Calculated properties

At the DFT (PBEsol) level, ordered Hf0.5Zr0.5Ni2 [F-43m] shows a formation energy per atom of -0.47 eV atom⁻¹. At the DFT (PBEsol) level, Fe2 Na2 O1 S2 [I4/mmm] shows a formation energy per atom of -0.81 eV atom⁻¹. According to hybrid DFT (HSE06), Al1 Cu2 [I4/mmm] has a formation energy per atom of -0.23 eV atom⁻¹. Measurements on Al1 Cu2 (phase not stated) find a formation enthalpy of -16.5 kcal/mol (298 K). At the DFT (LDA) level, Ag1 Al2 Ti1 [P-6m2] shows a formation energy per atom of -0.25 eV atom⁻¹. According to MACE-MPA-0 (machine-learned potential), CdIn2HfO6 [R3] has a formation energy per atom of -2.17 eV atom⁻¹. According to DFT (LDA), In1 N2 Ti4 Zn1 [P-6m2] has a formation energy per atom of -1.32 eV atom⁻¹. At the r2SCAN+D3(BJ) level, Al2 N1 P1 [P3m1] (remark: doubtful: it includes the strain energy of another functional's geometry) shows a formation energy per atom of -0.84 eV atom⁻¹. According to SevenNet-l3i5+D3(BJ) (machine-learned potential), ordered BeBr1.5I0.25Cl0.25 [P1] has a formation energy per atom of -1.18 eV atom⁻¹. According to hybrid DFT (HSE06), Al3 P3 S3 Tl2 [Pm] has a formation energy per atom of -0.52 eV atom⁻¹. According to PET-OMAD-S (machine-learned potential), C3 Si5 [R3m] has a formation energy per atom of 0.18 eV atom⁻¹. According to PET-OMat-S (machine-learned potential), Cl3 Cs1 Pb1 [Cmcm] has a formation energy per atom of -1.70 eV atom⁻¹. According to DFT (LDA), Al1 V5 [Cmmm] has a formation energy per atom of -0.09 eV atom⁻¹.